Compound	Space group	System	Functional	Median mean free path of heat-carrying phonons [nm]	Median v$_g$ (heat carriers) [km s⁻¹]	Median τ of heat-carrying phonons [ps]
Y5Mo2O12	Pmn21	at 600 K	r2SCAN+U	23	3.5	6.0